When an O atom (of a hydroxyl; neighbours Ga at 1.94 Å (which has 5 O), Ga at 2.02 Å (5 O); H at 0.974 Å; 0.97 Å from the defect) at interstitial H (charge +1; as a hydroxyl; nearest metals Ga at 2.4 Å, Ga at 2.5 Å, Ga at 2.9 Å, In at 3.0 Å and Ga at 3.1 Å) in indium gallium oxide (amorphous, 1 In per 5 Ga) (broadening of 1 eV, energy axis shifted so the ZnO peak matches experiment) is calculated with r2SCAN with a full core hole (remark: not checked against measurements; a learned potential made the glass; includes a lasting rearrangement of the glass), the maximum cross-section σ_max of the 1st of 4 O K-edge absorption peaks is 1.35 Mb, the maximum cross-section σ_max of O K-edge absorption peak 2 of 4 is 1.18 Mb, the σ_peak (O K-edge XAS, peak 3 of 4) is 0.70 Mb and the σ_abs at the 4th of 4 O K-edge maxima is 0.45 Mb.
When an O atom (neighbours Ga at 1.84 Å (which has 4 O), Ga at 1.87 Å (5 O), In at 2.19 Å (5 O)) in amorphous In-Ga-Zn-O (In:Ga:Zn = 1:4:1) (quenched sample no. 4, free of defects, convolved with a 1 eV broadening function, energies calibrated on the observed peak of ZnO) is calculated with r2SCAN with half a core hole (remark: not checked against measurements; a learned potential made the glass), the maximum cross-section σ_max of the 1st of 4 O K-edge absorption peaks is 0.97 Mb, the maximum cross-section σ_max of O K-edge absorption peak 2 of 4 is 0.99 Mb, the σ_peak (O K-edge XAS, peak 3 of 4) is 0.78 Mb and the σ_abs at the 4th of 4 O K-edge maxima is 0.49 Mb.
When an O atom (neighbours Ga at 1.93 Å (which has 5 O), Ga at 1.95 Å (5 O), In at 2.27 Å (6 O), In at 2.47 Å (6 O)) in amorphous In-Ga-Zn oxide (In:Ga:Zn = 3:2:1) (defect-free, quenched sample 7, 1 eV broadening, energy scale calibrated to ZnO's measured peak) is calculated with r2SCAN with half a core hole (remark: not checked against measurements; a learned potential made the glass), the maximum cross-section σ_max of the 1st of 3 O K-edge absorption peaks is 1.01 Mb, the maximum cross-section σ_max of O K-edge absorption peak 2 of 3 is 0.74 Mb and the σ_peak (O K-edge XAS, peak 3 of 3) is 1.18 Mb.
We ran r2SCAN with a full core hole on an O atom (neighbours In at 2.13 Å (which has 5 O), In at 2.13 Å (5 O), In at 2.26 Å (6 O), In at 2.27 Å (6 O)) in amorphous form of In2O3 (quenched sample no. 5, free of defects, convolved with a 1 eV broadening function, energies calibrated on the observed peak of ZnO) (remark: not checked against measurements; a learned potential made the glass) and found that its maximum cross-section σ_max of the 1st of 3 O K-edge absorption peaks is 1.31 Mb, its maximum cross-section σ_max of O K-edge absorption peak 2 of 3 is 0.69 Mb and its σ_peak (O K-edge XAS, peak 3 of 3) is 0.73 Mb.
When an O atom (neighbours Ga at 1.91 Å (which has 4 O), Ga at 1.93 Å (5 O), Ga at 1.99 Å (5 O)) in amorphous Ga-Zn oxide (Ga:Zn = 5:1) (defect-free, quenched sample 2, 1 eV broadening, energy scale calibrated to ZnO's measured peak) is calculated with r2SCAN with a full core hole (remark: not checked against measurements; a learned potential made the glass), the maximum cross-section σ_max of the 1st of 3 O K-edge absorption peaks is 1.30 Mb, the maximum cross-section σ_max of O K-edge absorption peak 2 of 3 is 0.57 Mb and the σ_peak (O K-edge XAS, peak 3 of 3) is 0.85 Mb.
When an O atom (neighbours In at 2.11 Å (which has 5 O), In at 2.16 Å (5 O), In at 2.19 Å (6 O), In at 2.31 Å (6 O); 2.42 Å from the defect) at an O vacancy (charge 0; the missing O was bonded to 4 In; nearest metals In at 2.0 Å, In at 2.0 Å, In at 2.5 Å, In at 2.6 Å and In at 3.3 Å) in indium zinc oxide (amorphous, 2 In per 1 Zn) (broadening of 1 eV, energy axis shifted so the ZnO peak matches experiment) is calculated with r2SCAN with half a core hole (remark: not checked against measurements; a learned potential made the glass; it may ionize in a larger cell; includes a lasting rearrangement of the glass), the maximum cross-section σ_max of the 1st of 3 O K-edge absorption peaks is 0.98 Mb, the maximum cross-section σ_max of O K-edge absorption peak 2 of 3 is 0.76 Mb and the σ_peak (O K-edge XAS, peak 3 of 3) is 1.03 Mb.
We ran LAK with a full core hole on r2SCAN geometries on an O atom (neighbours Ga at 1.88 Å (which has 4 O), In at 2.13 Å (5 O), In at 2.23 Å (5 O), In at 2.53 Å (6 O); 1.82 Å from the defect) at an O vacancy (charge +2; the missing O was bonded to 1 In and 2 Ga; nearest metals Ga at 2.1 Å, Ga at 2.2 Å, In at 2.3 Å, Ga at 3.2 Å and In at 3.5 Å) in indium gallium oxide (amorphous, 2 In per 1 Ga) (broadening of 1 eV, energy axis shifted so the ZnO peak matches experiment) (remark: not checked against measurements; a learned potential made the glass) and found that its maximum cross-section σ_max of the 1st of 3 O K-edge absorption peaks is 1.53 Mb, its maximum cross-section σ_max of O K-edge absorption peak 2 of 3 is 0.68 Mb and its σ_peak (O K-edge XAS, peak 3 of 3) is 0.42 Mb.
When an O atom (neighbours Ga at 1.99 Å (which has 5 O), In at 2.15 Å (5 O), In at 2.18 Å (6 O), In at 2.45 Å (5 O); 2.8 Å from the defect) at an O vacancy (charge +2; the missing O was bonded to 3 In; nearest metals In at 2.7 Å, In at 2.7 Å, Ga at 2.8 Å, In at 2.9 Å and In at 3.2 Å) in amorphous In-Ga oxide (In:Ga = 1:1) (1 eV broadening, energy scale calibrated to ZnO's measured peak) is calculated with LAK with a full core hole on r2SCAN geometries (remark: not checked against measurements; a learned potential made the glass), the maximum cross-section σ_max of the 1st of 3 O K-edge absorption peaks is 1.09 Mb, the maximum cross-section σ_max of O K-edge absorption peak 2 of 3 is 0.60 Mb and the σ_peak (O K-edge XAS, peak 3 of 3) is 0.54 Mb.